At the PBE0-D3(BJ)/SMD//B3LYP-D4 with no outer waters and a literature proton hydration energy level, the aqueous half-reaction [RuF3(OH)2(H2O)]⁻ + e⁻ ⇌ [RuF3(OH)2(H2O)]²⁻ (remark: the same calculation in ωB97M-V/SMD missed its lab check; the method's mean absolute error on like measurements is 0.38 V) shows a standard reduction potential on the SHE scale of -0.48 V. According to DFT-r2SCAN, F on O's site in amorphous InGaZnO4 (at an O site originally bonded to Ga at 1.93 Å, Zn at 1.95 Å, Ga at 1.97 Å) (remark: a learned potential made the glass; not checked against measurements; one site in one model; includes a lasting rearrangement of the glass) has a transition level ε(+1/-1) measured down from the CBM of -1.15 eV. At the HSE06 on r2SCAN geometries level, an O atom (neighbours Ga at 1.80 Å (which has 4 O), Zn at 1.94 Å (4 O), In at 2.12 Å (5 O); 2.45 Å from the defect) at interstitial H (charge -1; as H on metal; nearest metals Ga at 1.6 Å, Ga at 2.1 Å, Ga at 3.1 Å, In at 3.2 Å and In at 3.2 Å) in a-InGaZnO (In:Ga:Zn = 3:1:1) (remark: such values missed their lab check; a learned potential made the glass; usually not the lowest form at this charge) shows a nuclear quadrupole coupling constant C_Q of ¹⁷O of 4.28 MHz and a quadrupolar asymmetry of 0.57. According to HSE06 on r2SCAN geometries, an O atom (bonded to 1 In and 2 Ga; 3.36 Å from the defect) at an O vacancy holding one H (charge -1; as H on metal; the missing O was bonded to 3 Ga; nearest metals Ga at 1.4 Å, In at 2.1 Å, Zn at 2.4 Å, Ga at 3.3 Å and Ga at 3.4 Å) in a-InGaZnO (In:Ga:Zn = 1:3:2) (remark: such values missed their lab check; a learned potential made the glass; metals trap two of the electrons, and in HSE06 such forms are almost never as stable as charge +1) has a nuclear quadrupole coupling constant C_Q of ¹⁷O of 5.78 MHz. At the ωB97M-V//r2SCAN+rVV10 level, the reaction H* + H* → H2(g) (recombinative desorption; both atoms leave one Si atom) with both atoms from the first of two neighbouring top atoms that aren't dimerised (SiH-H and SiH-H) on hydrogen-terminated Si(001)-2×1 surface, in-plane strain +1.5% (positive = tensile) (2.44 nm² cell) (remark: r2SCAN+rVV10 missed its lab check on barriers) shows a reaction barrier of 2.01 eV and a backward barrier from the adsorbed products of -0.03 eV. According to ωB97X-D3(BJ), the transition state of the gas-phase reaction HN(CH3)2 + Si(OH)(OSiH3)3 → H2O + Si(OSiH3)3(N(CH3)2) (singlet path, step 1 of 2; second reactant: a molecular model of a lone silanol; surface modeled: silica) has an unsigned imaginary frequency ν$_i$ of 162 1/cm and a net Hirshfeld charge on the first reactant moiety of 0.44 e. According to transition-state theory on optB88-vdW//r2SCAN+rVV10, the reaction Ru(tmm)(CO)3 → C7H5O3Ru* + H* (by C-H scission; Ru(tmm)(CO)3 = tricarbonyl(trimethylenemethane)ruthenium) at a full inhibitor layer of ethanol (bound by EtOH → C2H5O* + ½ H2; 5.7 per nm²), less one molecule per cell, on pristine Ru(0001) (1.57 nm² cell, gas at 10 Pa) (remark: not checked against measurements; the inhibitors move aside, over an unknown barrier; with estimated vibrations) has a log10 of the first-order rate constant for reaction of the adsorbed species, in s⁻¹, at 250 °C of 4.9. At the vdW-DF2 level, iPrOH adsorbed on bare β-Mo2N(001) (coverage 0.69 per nm², intact) (remark: the surface is metastable, as it has a lower form) shows a shortest bond from adsorbate O to surface Mo of 2.35 Å. At the r2SCAN+rVV10 level, calcium- and titanium-codoped wurtzite AlN, with 8.33% and 8.33% of cation sites occupied, respectively ((0001) film at 0% biaxial strain, one quasi-random Al40Ca4Ti4N48 cell) (remark: not checked against measurements) shows a clamped static relative permittivity perpendicular to the c axis of 9.00 and an ε$_{33}$^S (static) of 11.31. According to r2SCAN + T-matrix, Ir on C's site in C (Fd-3m) (charge +1) (remark: not checked against measurements) has a resonant frequency of phonon–defect scattering of 5.0 THz. According to rev-vdW-DF2, the reaction Mo(CH2CHCH2)Cp(CO)2* → Mo(CH2CHCH2)Cp(CO)* + CO* on Mo(110) precovered with 4.6 H per nm² (1.75 nm² cell) (remark: this method missed its lab check on clean surfaces' barriers) has a saddle-point energy with respect to the gaseous reactant of -4.75 eV and a change in transition-state energy from the clean surface, with both energies relative to the gas of 0.05 eV. According to B3LYP-D4/C-PCM, the first intermediate in the cleavage of the Si–O bond of the SiO$_2$ cluster model Si(OSiH$_3$)$_2$(OH)-OSiH$_3$ by H$_2$F$_3$⁻ in water (3 further explicit waters, etchant at 1 mol/L, associative path; at this point: adduct) has a distance between the central Si and the leaving O of 1.783 Å, a silicon–fluorine distance in the new bond of 1.743 Å and a bond angle between the newly attached and departing groups of 180 deg. According to ωB97M-V//ωB97X-D3(BJ), gaseous Ti(C5Me5)(OMe) (name: methoxo(pentamethylcyclopentadienyl)titanium) (remark: a ground state's spin is unsure; more diffuse functions might bind the anion more) has a titanium 4s content of the orbital containing the added electron in the relaxed negative ion of 47 %, a titanium 3d content of the orbital containing the added electron in the relaxed negative ion of 29 %, an excess-electron orbital weight outside the occupied free-atom shells (relaxed anion) of 16 % and a √⟨r²⟩ of the excess-electron orbital at the anion's equilibrium structure of 3.2 Å. According to DD-r2SCAN + one-dimensional multiphonon theory with HSE06 coupling, the H$_{\mathrm{i}}$-C$_{\mathrm{O}}$ associate in low quartz (silica) (net spin 0 μB at charge +1 and 1 μB at charge 0) (remark: such values missed their lab check badly, and real capture can be far faster) has a direct MPE hole capture cross section at 300 K (initial charge 0) of 3.2e-22 cm². According to DFT-r2SCAN, an In atom (neighbours O at 2.12, 2.15, 2.18 and 2.22 Å; nearest metal Zn at 3.06 Å; 1.7 Å from the defect) with the most spin in its sphere at an O vacancy (charge +1; the missing O was bonded to 2 In and 2 Zn; nearest metals In at 1.7 Å, Zn at 2.0 Å, Zn at 2.3 Å, Ga at 3.0 Å and In at 3.1 Å) in a-InGaZnO (In:Ga:Zn = 1:1:4) (remark: a learned potential made the glass; this form is never the stable one in HSE06) has a s-projected atomic spin population (PAW sphere) of 0.076 electrons, a p component of the local spin magnetization in the PAW sphere of 0.066 electrons and a d spin density integrated over the atom's PAW sphere of 0.009 electrons. At the DFT-r2SCAN level, a Zn atom (neighbours O at 1.92, 1.93 and 2.02 Å; H at 1.60 Å; nearest metal Zn at 2.64 Å; 1.6 Å from the defect) at an O vacancy holding two H (charge +2; as one H on metal and a hydroxyl; the missing O was bonded to 2 In and 2 Zn; nearest metals Zn at 1.8 Å, Zn at 2.3 Å, In at 2.5 Å, In at 2.6 Å and Zn at 2.8 Å) in non-crystalline In-Zn oxide of metal composition In:Zn = 1:3 (remark: not checked against measurements; a learned potential made the glass; without the cell's charged background, about 0.2 eV higher per unit of positive charge; with the core hole its sign may differ) shows an initial-state Zn 1s binding energy relative to the average for zinc in the defect-free film of 0.84 eV and a ΔE$_B$(Zn 1s, initial state) with respect to the same site in the defect-free cell of 0.82 eV. At the r2SCAN on r2SCAN+rVV10 geometries level, one HF molecule in hydrogenated amorphous silicon carbonitride (SiCN:H) with 21% H (modelled as Si46N32C26H28) (at one cell's lowest site, centred 2.01 Å from the nearest atom of the undisturbed glass, closest contact H to N 1.62 Å) (remark: not checked against measurements; the glass is a bond-switching model; for the intact gas, which may also react with the glass) shows an incorporation energy E$_{inc}$ (free-gas reference, negative means bound) of -0.60 eV. According to ωB97M-V//r2SCAN+rVV10, the reaction AlBr2* + F* + SiBr4(g) → AlBr3* + SiFBr3(g) at a top Al atom (originally bonded to 2 O and 2 F) on amorphous Al$_2$O$_3$ with 7.2×10¹⁴ F atoms/cm² (1.11 nm² cell) (remark: not checked against measurements; a state may be metastable; one patch of a glass that a learned potential made; the surface is metastable, as it has a lower form) has a ligand-uptake reaction energy of 0.96 eV. At the RPBE level, V_Al on the Al–Zr-terminated L1_2 Zr$_3$Al(111) surface (ideal cut) (remark: not checked against measurements) shows an E$_f$^eff at 300 °C (relative to stoichiometric bulk) of 0.79 eV. At the rev-vdW-DF2 level, an adsorbed oxygen atom on a rhodium (111) surface already carrying 1.3 cyclopentadienyl ligands per square nanometer (1.57 nm² cell) (remark: this method missed its lab check on clean surfaces) shows a formation energy ΔE$_f$ with respect to gaseous H$_2$O and H$_2$ of 0.21 eV. At the B2GP-PLYP-D3(BJ)//ωB97X-D3(BJ) level, the gas-phase dissociative ionization e⁻ + SnCl3(NHMe) → SnCl2(NHMe) + Cl⁺ + 2 e⁻ (remark: not checked against measurements) shows a thermochemical threshold E$_{th}$(0 K) of 16.35 eV. At the HSE06 + a hydrogenic model with r2SCAN's band mass level, Br$_{\mathrm{O}}$ in anatase titanium dioxide (remark: the host's gap is unsure; this method missed its lab check) shows a transition level ε(+1/0) measured from the VBM of 3.68 eV and a transition level ε(+1/0) measured down from the CBM of 0.00 eV. According to HSE06 on r2SCAN geometries, an O atom (neighbours Zn at 1.95 Å (which has 5 O), In at 2.09 Å (4 O), In at 2.21 Å (6 O); 2.86 Å from the defect) at an O vacancy (charge +1; the missing O was bonded to 3 In and 1 Zn; nearest metals In at 2.2 Å, In at 2.2 Å, Zn at 2.7 Å, In at 2.8 Å and Zn at 3.7 Å) in a-InGaZnO (In:Ga:Zn = 10:1:1) (remark: a learned potential made the glass; this form is never the stable one in HSE06) has a s-projected atomic spin population (PAW sphere) of 0.009 electrons and a p component of the local spin magnetization in the PAW sphere of 0.095 electrons. At the r2SCAN-D4//ωB97X-D3(BJ) level, the gas-phase dissociative electron attachment e⁻ + HfCl3(NEtMe) → HfCl3⁻ + NEtMe (remark: not checked against measurements) shows a thermochemical threshold E$_{th}$(0 K) of 2.93 eV. According to r2SCAN-D4//ωB97X-D3(BJ), the gas-phase dissociation RhCp(cod) → RhCp + cod (cod: 1,5-cyclooctadiene) (remark: not checked against measurements) has a BDE at 0 K of 3.92 eV. At the LAK on r2SCAN geometries level, a Zn atom (bonded to 4 O; 3.67 Å from the defect) at an O vacancy holding one H (charge +1; as H on metal; the missing O was bonded to 3 In; nearest metals In at 2.1 Å, In at 2.2 Å, In at 2.6 Å, Zn at 3.3 Å and Zn at 3.5 Å) in a-InGaZnO (In:Ga:Zn = 3:1:2) (remark: such values missed their lab check; a learned potential made the glass) shows an electric quadrupole interaction constant C_Q(⁶⁷Zn) of -21.3 MHz. According to optB88-vdW//rev-vdW-DF2, the reaction CH3CH2CH2CH* → CH3CH2CH2C* + H* on Ir(211) (remark: the same calculation in rev-vdW-DF2 missed its lab check) has a reaction barrier measured from the adsorbed reactant of 0.39 eV. At the rev-vdW-DF2 level, the reaction Al(Me-amd)(CH3)2* → Al(Me-amd)(CH3)* + CH3* on Cu(111) (Me-amd: N,N'-dimethylacetamidinate) shows a stretched Al-C bond length in the TS geometry (bond breaking) of 2.26 Å, a rigid-slab imaginary frequency at the first-order saddle point, given as a positive number of 90 1/cm, a net adsorbate charge at the transition state from Bader analysis of 0.19 e and an E$_{ZPE}$(TS) − E$_{ZPE}$(IS) of -0.04 eV. At the binary-encounter-Bethe (BEB) theory on Hartree-Fock orbitals with an ωB97M-V threshold level, gaseous InMe2(NC4H8) (name: dimethyl(pyrrolidino)indium) (remark: not checked against measurements) shows a peak total electron-impact ionisation cross-section of 22.6 Å² and an electron energy at the peak of the ionisation cross section of 75 eV. According to r2SCAN+rVV10, Ge on In's site beside a vacancy of Se in free-standing monolayer InSe (remark: such values missed their lab check) has a transition level ε(+2/+1) measured from the VBM of -0.70 eV, a transition level ε(+2/+1) measured down from the CBM of 2.77 eV, a (+2/+1) charge transition level relative to the vacuum level of -6.97 eV, a transition level ε(+1/0) measured from the VBM of 0.77 eV, a transition level ε(+1/0) measured down from the CBM of 1.30 eV and a (+1/0) charge transition level relative to the vacuum level of -5.50 eV. At the r2SCAN+rVV10//rev-vdW-DF2 level, Ti(CH$_2$) adsorbed on C54-TiSi$_2$(111) with Si termination (remark: the same calculation in rev-vdW-DF2 missed its lab check) shows a formation energy w.r.t. Ti(s) + CH$_4$(g) + H$_2$(g) of 0.36 eV. According to r2SCAN+rVV10, wurtzite Al0.67Sc0.33N with O on 6.25% of the anion sites and compensating vacancies on 2.08% of the cation sites (stress-free, one quasi-random Al31Sc16N45O3 cell) has an effective coordination number of Al of 4.0, an average bond length l$_{av}$ of Al of 1.900 Å, an effective coordination number of Sc of 4.0, an average bond length l$_{av}$ of Sc of 2.073 Å, an effective coordination number of N of 3.8 and an average bond length l$_{av}$ of N of 1.943 Å.